Computed values

When a neutral indium monovacancy (VIn) in ZnBiInS4 (Imma) (relative to the pure elements, supercell of 28 atoms) is calculated with HSE06 (remark: doubtful: it includes the strain energy of another functional's geometry), the E_f is 5.06 eV. When Sr3CoC3P2N (Pm) is calculated with r2SCAN50, the V/N is 20.9 Å3/atom.